DFT results

monoclinic HfO2 (P21/c), C on O's site next to Ti on Hf's site, charge -1, spin 1/2, on the O site with 4 Hf at a mean 2.20 Å, about C1 symmetry, nucleus: O with 3 Hf at 2.11 to 2.18 Å and 1 Ti at 2.31 Å, 2.55 Å from the atom with the most spin
functional: DFT-HSE06
remark: this charge is never the stable one
net p-electron spin within the atom's projector augmented-wave sphere: 0.049 electrons

alpha-Al2O3 (R-3c), Mg on Al's site next to N on O's site, charge +1, spin 1/2, about C1 symmetry, nucleus: O with 4 Al at 1.83 to 2.00 Å, 2.44 Å from the atom with the most spin
functional: DFT-HSE06
net p-electron spin within the atom's projector augmented-wave sphere: 0.035 electrons